Calculated properties

| Crystal | Symmetry | System | Functional | Remark | Result |
|---|---|---|---|---|---|
| diamond cubic Si | Fd-3m | interstitial Zr, charge 0, spin 1, about C3v symmetry, nucleus: Si with 4 Si at 2.33 to 2.35 Å, 4.54 Å from the atom with the most spin, mean of 6 alike | HSE06 | the ground state is unsure; not fully relaxed | net spin on the atom (in its Voronoi cell) 0.009 electrons; net s spin on the atom (in its PAW sphere) 0.002 electrons; net d spin on the atom (in its PAW sphere) 0.001 electrons |
| 4H-carborundum | - | Al–vacancy defect pair (Al_Si–V_C), 4H polytype, charge -2, spin 1/2, on the hexagonal site of Si and the quasi-cubic site of C, about Cs symmetry, nucleus: Si with 4 C at 1.87 to 1.90 Å, 3.13 Å from the atom with the most spin, mean of 2 alike | PBEsol on HSE06 geometries | - | net spin on the atom (in its Voronoi cell) 0.015 electrons |